Simulation summary

Formula, Space group, Case, Method, Remark, Result
RbMn2Cr3S8, "Cm, no. 8", -, GGA-PBEsol, -, average DOS within approximately ±0.4 eV of the Fermi level 0.502 states/eV per atom; spin polarization ratio near the Fermi energy -27.43 %; maximum local spin moment 2.737 μ_B; formation energy referenced to the C2/m phases of RbCr5S8 and RbMn5S8 10.77 meV/atom
RuRhCo, "I4mm, no. 107", "neutral rhodium monovacancy, supercell of 27 atoms", HSE06, "doubtful: the run may have ended in a false, metastable or unconverged electronic or spin state", average DOS within approximately ±0.4 eV of the Fermi level 0.677 states/eV per atom; spin polarization ratio near the Fermi energy 5.76 %; total magnetic moment per cell 34.83 μ_B; maximum local spin moment 2.428 μ_B
Y3LuN2Bi2, "Imma, no. 74", -, r²SCAN, -, average DOS within approximately ±0.4 eV of the Fermi level 0.090 states/eV per atom; formation energy referenced to the P4/nmm phases of Y2NBi and Lu2NBi 17.49 meV/atom
La2Pd3InSi4, P-4m2, "Cu substituting for Pd (5-fold site), 1 in 12", r²SCAN, -, average DOS within approximately ±0.4 eV of the Fermi level 0.314 states/eV per atom
Ba2CaPt7B2, C2/m, -, GGA-PBEsol, -, average DOS within approximately ±0.4 eV of the Fermi level 0.237 states/eV per atom
Mn3Fe4, "R3, no. 146", "nickel at the iron position (site 2 of 2), substituted fraction x = 1/20", HISS, -, average DOS within approximately ±0.4 eV of the Fermi level 0.308 states/eV per atom; spin polarization ratio near the Fermi energy -18.36 %; total magnetic moment per cell 122.1 μ_B; maximum local spin moment 4.248 μ_B
Ag9ZnAl2, "P4/mmm, no. 123", -, LDA, -, average DOS within approximately ±0.4 eV of the Fermi level 0.291 states/eV per atom
Sc4PBi3, "Cmmm, no. 65", -, r²SCAN, -, average DOS within approximately ±0.4 eV of the Fermi level 0.228 states/eV per atom
Ta3CN2, "P-6m2, no. 187", -, r²SCAN, -, average DOS within approximately ±0.4 eV of the Fermi level 0.363 states/eV per atom
Fe6PtPdNi4, "P4mm, no. 99", "copper at the nickel position (site 3 of 4), 25% Cu substitution", GGA-PBEsol, -, average DOS within approximately ±0.4 eV of the Fermi level 0.808 states/eV per atom; spin polarization ratio near the Fermi energy -45.28 %; total magnetic moment per cell 18.59 μ_B; maximum local spin moment 2.754 μ_B
Ti2SiAs3, "P-4m2, no. 115", "tantalum at the titanium position, substituted fraction x = 1/8", rSCAN, -, average DOS within approximately ±0.4 eV of the Fermi level 0.311 states/eV per atom
Ni3InSnS2, "R-3m, no. 166", "neutral tin on the indium site, supercell of 28 atoms", HSE06, -, average DOS within approximately ±0.4 eV of the Fermi level 0.279 states/eV per atom
V4Al5, "I4/mmm, no. 139", "niobium at the vanadium position, substituted fraction x = 1/12", GGA-PBEsol, -, average DOS within approximately ±0.4 eV of the Fermi level 0.717 states/eV per atom
Sr2MgAu4Ge3, P-4m2, -, HSE03, -, average DOS within approximately ±0.4 eV of the Fermi level 0.359 states/eV per atom
LaYAuZn, F-43m, -, optB88-vdW, -, average DOS within approximately ±0.4 eV of the Fermi level 0.958 states/eV per atom
half-Heusler MnIrSn, -, -, HSE06, -, average DOS within approximately ±0.4 eV of the Fermi level 0.499 states/eV per atom; spin polarization ratio near the Fermi energy -19.21 %; Voigt–Reuss–Hill shear modulus 35.00 GPa; Young's modulus E in the Hill approximation 96.15 GPa; C11 171.6 GPa; C12 104.1 GPa